Computed values

## tetragonal GeO2, H–N defect pair (H_i–N_O), charge state 0, Cs symmetry
r²SCAN results
distance H···O (to the nearest acceptor that the defect's H faces): 1.977 Å
bond length N-H (at the defect): 1.018 Å
net spin moment: 0 μB